Calculated properties

Formula, Symmetry, System, Functional, Remark, a_iso(¹⁴N) [MHz], Dipolar hyperfine coupling T of ¹⁴N (A∥ = A_iso + 2T) [MHz], ¹⁴N quadrupole coupling constant e²qQ/h [MHz], η_EFG, Spin density integrated over the atom's Voronoi cell [electrons], s-orbital spin population in the atom's PAW sphere [electrons]
β-silicon nitride, -, "As_N, charge +1, spin 1/2, on the N site with 3 Si at a mean 1.73 Å, about C3h symmetry, nucleus: N with 3 Si at 1.71 to 1.74 Å, 3.01 Å from the atom with the most spin, mean of 6 alike", HSE06 hybrid DFT, this charge is never the stable one, 2.16, 0.76, -2.18, 0.30, 0.013, 0.001
wurtzite gallium nitride, P6₃mc, "nearest-neighbor Al_Ga–V_Ga pair, charge -1, spin 1, about C1 symmetry, nucleus: N with 3 Ga at 1.86 to 1.87 Å, 3.47 Å from the atom with the most spin", HSE06 hybrid DFT, -, 4.20, 1.80, -1.77, 0.09, 0.071, 0.004